According to B3LYP-D4/C-PCM, the first transition state in the aqueous cleavage of the Si-Cl bond of SiCl(OH)2-Cl by water (3 further explicit waters, in pure water, associative path; at this point: Si-O forms) has a d(Si–Cl) for the bond to the leaving group of 2.145 Å, an imaginary frequency magnitude of 152 cm^-1, a bond-forming Si–O distance of 2.260 Å and a forming bond–leaving group bond angle of 176 °.
At the ωB97X-D3(BJ) level, SiCl₄ + SiH₃ → SiCl₃ + SiH₃Cl (abstraction, gas phase) shows an interatomic distance R(Si-Cl) of the newly created bond in the second product of 2.05 Å, a MBO(Si–Cl) for the new bond in the second product of 1.13 and a Hirshfeld charge of the silicon atom in the second product of 0.34 e.
According to ωB97X-D3(BJ), the gas-phase reaction SiH₂Cl₂ + HN(CH₃)₂ → SiH₂ClN(CH₃)₂ + HCl has a reacting Si-Cl bond length in reactant 1 of 2.04 Å, a Si–Cl Mayer bond order in the first reactant (reacting bond) of 1.18, a Si partial charge in the first reactant (Hirshfeld scheme) of 0.35 e, a reacting H-N bond distance in reactant 2 of 1.01 Å and a BO_Mayer(H–N) of the reacting bond in reactant 2 of 0.98.
According to ωB97X-D3(BJ), the bimolecular gas-phase exchange SiH₂Cl₂ + AlCl₃ → SiHCl₃ + AlHCl₂ has a r(Si–Cl) for the bond formed in the first product of 2.03 Å, a Mayer bond order (MBO) of the newly formed Si–Cl bond in the first product of 1.22, a Si Hirshfeld charge (first product) of 0.35 e, an interatomic distance R(Al-H) of the newly created bond in the second product of 1.56 Å, a MBO(Al–H) for the new bond in the second product of 0.96 and a Hirshfeld charge of the aluminum atom in the second product of 0.54 e.
At the ωB97X-D3(BJ) level, the reactant complex (RC) for the ligand-exchange reaction HfCl₄ + SiH₃N(CH₃)₂ → Hf(N(CH₃)₂)Cl₃ + SiH₃Cl in the gas phase (multiplicity: singlet) shows a separation of the silicon and chlorine atoms between which the reaction forms a bond of 3.23 Å and a Mayer bond order of the Si–Cl bond formed in the reaction of 0.05.
According to ωB97X-D3(BJ), TS(IrCl(CO)₂ + SiH₂Cl₂ → Ir(SiH₂Cl)Cl₂(CO)₂, gas-phase oxidative addition) (singlet pathway) has a Si-Cl distance (breaking bond) of 2.27 Å, a Mayer bond order of the breaking Si–Cl bond of 0.75, a r(Ir–Si) for the bond being formed of 2.54 Å, a forming-bond Ir-Si Mayer BO of 0.55, a r(Ir–Cl) for the bond being formed of 2.37 Å and a forming-bond Ir-Cl Mayer BO of 0.49.
According to ωB97X-D3(BJ), the transition-state structure for vapor-phase formation of SiCl₂(CH₂CH₂CH₃)(NHSiH₂NHSiH₂Cl) from SiCl₃(CH₂CH₂CH₃) and cyclo-(NHSiH₂NHSiH₂) (singlet path; second reactant: a molecular model of a silazane ring of two Si; surface modeled: silicon nitride) has a r(Si–Cl) for the bond being formed of 2.63 Å and a forming-bond Si-Cl Mayer BO of 0.37.
At the ωB97X-D3(BJ) level, the saddle point for gas-phase formation of SiCl₃SiClF₂ from SiCl₄ and SiF₂ by insertion (singlet pathway) shows a Si-Cl distance (breaking bond) of 2.18 Å, a Mayer bond order of the breaking Si–Cl bond of 0.85, a forming-bond distance r(Si–Si) of 2.49 Å, a MBO of the forming Si–Si bond of 0.68, a r(Si–Cl) for the bond being formed of 2.44 Å and a forming-bond Si-Cl Mayer BO of 0.51.